With DLPNO-CCSD(T)/CBS//B3LYP-D4 plus ωB97M-V/SMD solvation, we obtain for the aqueous cleavage of the Si-C bond of Si(OH)2-CH2 in the ring Si(OH)2CH2(SiH2CH2) (a cluster model of SiC or SiCO) by acid hydrolysis with H3O⁺ (direct mechanism with no adduct intermediate, 3 additional explicit waters, etchant concentration 1 mol/L) (remark: this method missed its lab check; probably too high, as the hydronium must stay beside the bond) a Gibbs energy of the reactant complex relative to the separated reactants (25 °C) of 36.5 kJ/mol, a Gibbs energy of the transition state relative to the separated reactants (Si-O forms, Si-C breaks and H transfer, 25 °C) of 122.3 kJ/mol and a Gibbs energy of the product complex relative to the separated reactants (25 °C) of -127.1 kJ/mol.